Computed values

[DFT (r2SCAN)] ordered Sn0.25Ge0.75S2 (P1): mean electronic relative permittivity = 5.415, long-wavelength refractive index (mean over directions) = 2.327